Simulation summary

| Compound | Symmetry | System | Method | Remark | Magnetic moment per atom [Bohr magnetons per atom] |
|---|---|---|---|---|---|
| thiospinel magnesium thiochromite | - | - | LDA (VWN) | - | 0.86 |
| CoPtCu | P3m1 | - | optB88-vdW | not the ground state | 0.00 |
| Ba3CrF10 | Cmcm | - | PBE+U | - | 0.14 |
| LiNi3AlO5 | C2/m | - | PBE+U | - | 0.00 |
| Fe13Ni3 | P4/mmm | - | AM05 | - | 2.11 |
| NbO6RuSr2 | C2/m | under uniaxial strain of -2% in the [010] direction | GGA-PBEsol | - | 0.10 |
| Co5Ir | Amm2 | - | vdW-DF | - | 1.37 |
| Bi2FeAlO6 | R3 | -1.5% uniaxial strain along [0001], other dimensions held | GGA-PBEsol | not the ground state | 0.50 |
| CaNi2 | Fd-3m | using the CaPd2 cell parameters | r²SCAN | - | 0.20 |
| CoNiRu | I4mm | - | GGA-PBE | doubtful | 0.42 |
| CoCu | P-6m2 | under uniaxial strain of +0.8% in the [11-20] direction | GGA-PBEsol | - | 0.83 |
| FeMnPt6 | P4/mmm | - | BLYP | - | 1.10 |
| C2Si2SnTi | P3m1 | - | rev-vdW-DF2 | - | 0.03 |
| Ni9O16Zn3 | C2 | - | r²SCAN | - | 0.07 |
| Fe2OSe | P4/mmm | - | DFT-LDA | not the ground state | 1.38 |
| Y2Ni5Cu5 | Pmmm | - | GGA-PBE | - | 0.00 |